compound; symmetry; method; volume [Å³/atom]
NbNi3Te4; P-43m; SG4; 22.1